Simulation summary

PdKRbS2 in Imm2 by r2SCAN+rVV10 shifted to the HSE06 gap -> computed onset–gap separation (E_onset − E_gap) 0.62 eV, direct absorption edge (α = 10 μm⁻¹) 3.21 eV, direct absorption coefficient at 589 nm 0.00 per μm, ideal PCE at 0.5 μm absorber thickness (direct transitions only) 4.3 %